Calculated properties

Task: estimate the MS-B86bl result for tetragonal AsBr2ClSr3 [No. 123].
Answer: theoretical smallest direct gap 2.028 eV

Q: What does HSE06+D3(BJ) give for triclinic BrCuI3Zn [No. 1]?
A: The volume is 31 Å³/atom.

Q: What does HSE06 hybrid DFT give for tetragonal intermetallic Rh3Al [No. 127] (in the unit cell of Pd3Al)?
A: The density of states within about 0.4 eV of the Fermi level is 0.567 states/eV per atom.

Task: estimate the DFT (PBEsol) result for rhombohedral strontium molybdenum fluoride (SrMoF6) [No. 148].
Answer: volume 21 Å³/atom

Task: estimate the optB86b-vdW result for cubic intermetallic Rh3Ru [No. 221] (remark: without LO-TO splitting).
Answer: highest zone-center phonon frequency 218 cm-1

Q: What does EAM (force field) give for tetragonal intermetallic Ti4MoCo3 [No. 123]?
A: The shear modulus (Hill average) is 47.60 GPa, the Young's modulus (Hill average) is 127.9 GPa, the elastic constant C11 is 162.6 GPa, the elastic constant C12 is 122.0 GPa, the elastic constant C13 is 123.4 GPa and the elastic constant C33 is 157.9 GPa.

Q: What does r2SCAN meta-GGA give for trigonal C3HfN3Zr5 [No. 156]?
A: The resistivity from phonons at 300 K (in the basal plane) is 36.08 μΩ cm, the resistivity from phonons at 300 K (along c) is 32.13 μΩ cm, the electron-phonon coupling constant λ is 0.383 and the electrons' mean free path at 300 K is 7.369 nm.

Task: estimate the r2SCAN meta-GGA result for tetragonal GeSe2Sn [No. 123].
Answer: volume 25 Å³/atom

Task: estimate the vdW-DF2 result for tetragonal zirconium germanide (Zr2Ge) [No. 129].
Answer: formation energy -0.5 eV/atom

Q: What does r2SCAN meta-GGA give for 27R-SiC [R3m] (+1.6% biaxial strain in the (0001) plane, other dimensions held)?
A: The mean distance to the nearest neighbour is 1.898 Å, the shortest distance from Si to its first shell of neighbours is 1.895 Å and the longest distance from Si to its first shell of neighbours is 1.911 Å.

Task: estimate the HSE06 hybrid DFT result for cubic P4Si3 [No. 227].
Answer: formation energy 0.0 eV/atom

Q: What does DFT (PBEsol) give for tetragonal calcium rhodium nitride (Ca2RhN2) [No. 139]?
A: The lowest optical phonon at the zone centre (negative if imaginary) is 173.7 cm⁻¹, the resistivity from phonons at 300 K (in the basal plane) is 47.57 μΩ cm, the resistivity from phonons at 300 K (along c) is 26.64 μΩ cm, the electron-phonon coupling constant λ is 0.393 and the electrons' mean free path at 300 K is 5.471 nm.

Task: estimate the DFT (PBEsol) result for tetragonal tin lead selenide (Sn4PbSe5) [No. 87] (at 8 GPa) (remark: without LO-TO splitting).
Answer: highest zone-center phonon frequency 156 cm-1

Task: estimate the AM05 result for Sc2MoAl3 [R-3m].
Answer: density of states within about 0.2 eV of the Fermi level 0.779 states/eV per atom

Q: What does AM05 give for wurtzite-stannite copper zinc silicon sulfide (uniaxial [001] strain of +1.5%)?
A: The energy relative to the unstrained cell is 1.780 meV/atom and the uniaxial stress, positive in tension is 2.088 GPa.

Q: What does r2SCAN meta-GGA give for tetragonal B2NP [No. 122] (uniaxial [100] strain of +2%)?
A: The volume is 9 Å³/atom.